## SiF₂I⁺ → SiFI⁺ + F (gas phase)
ωB97M-V//ωB97X-D3(BJ) results
remark: not checked against measurements
dissociation energy D_0: 5.93 eV